DFT results

| Compound | Space group | Functional | Mean atomic volume [Å³ per atom] |
|---|---|---|---|
| Cs10Ge4Te3 | R3m, No. 160 | r²SCAN+rVV10 | 46.6 |
| PaCo2Al | Fm-3m, No. 225 | r2SCAN meta-GGA | 16.0 |
| LiNb2O4N | Cmcm, No. 63 | r2SCAN meta-GGA | 12.5 |
| HfSn6O8 | R-3, No. 148 | r2SCAN meta-GGA | 19.1 |
| ThAuIn | F-43m, No. 216 | r2SCAN meta-GGA | 27.3 |
| Cu5SeS3 | R3m, No. 160 | r2SCAN meta-GGA | 16.9 |
| AgCu3I4 | Pmn2_1, No. 31 | r2SCAN meta-GGA | 29.2 |
| sodium aluminate | Cm, No. 8 | r2SCAN meta-GGA | 12.3 |
| Y7Cu3Te12 | P1, No. 1 | r²SCAN+rVV10 | 30.6 |
| Sc2ZrN3 | P6_3/mmc, No. 194 | r2SCAN meta-GGA | 11.6 |
| Ca2OSe | Pmmm | r2SCAN meta-GGA | 20.2 |
| strontium pyroantimonate | Fd-3m, No. 227 | r2SCAN meta-GGA | 13.5 |
| SrSn3F12 | P21 | r2SCAN meta-GGA | 16.3 |
| BiSb3O6 | P-1, No. 2 | r2SCAN meta-GGA | 17.3 |
| Mg2CdSe3 | Cc, No. 9 | HSEsol | 26.5 |
| Sc3B5Sb | P-3m1 | r2SCAN meta-GGA | 12.8 |
| HfZr3C4 | Pm-3m, No. 221 | r2SCAN meta-GGA | 12.9 |
| NiIn3 | Pnma, No. 62 | r2SCAN meta-GGA | 20.0 |
| Ag6MgF12 | R-3, No. 148 | r2SCAN meta-GGA | 14.1 |
| KSc4ZrOsIr3Au2 | P4mm, No. 99 | DFT (PBEsol) | 18.3 |
| CsTh2I5 | Pbcm, No. 57 | r²SCAN+rVV10 | 40.5 |
| SrCu2O4 | I4_1/a, No. 88 | r²SCAN+U | 12.0 |
| BaPd5Si | P4/mmm | r2SCAN meta-GGA | 17.9 |
| CsRb2Mg2Cl7 | I4/mmm, No. 139 | r²SCAN+rVV10 | 27.2 |
| Zr3P2S2 | Cmmm, No. 65 | r2SCAN meta-GGA | 20.3 |
| CuHgZnAlTe4 | I-4, No. 82 | r²SCAN+rVV10 | 29.0 |
| MgSb2O4 | P4_2/mbc, No. 135 | r2SCAN meta-GGA | 15.4 |
| MnCo2 | P-3m1, No. 164 | r2SCAN meta-GGA | 11.8 |
| nickel dioxide | I4_1/amd, No. 141 | r²SCAN+U | 10.1 |
| Mg2Ir2B | P4/mbm, No. 127 | r2SCAN meta-GGA | 14.3 |
| LiAlP4 | P4_1, No. 76 | r2SCAN meta-GGA | 20.4 |
| Fe3CoB4 | Pmm2, No. 25 | r2SCAN meta-GGA | 7.9 |